First-principles data

| Formula | Symmetry | Theory | Result |
|---|---|---|---|
| tetragonal PtCuAg2 | P4mm | r2SCAN | states at the Fermi level per eV per atom of its element (Pt 5d) 0.41; states at the Fermi level per eV per atom of its element (Cu 3d) 0.15; states at the Fermi level per eV per atom of its element (Ag 4d) 0.045 |
| hexagonal HfNb6Sn6 | P6/mmm | r2SCAN | reflectance (450 nm) 47 %; reflectance (550 nm) 50 %; reflectance (633 nm) 54 %; reflectance (650 nm) 54 % |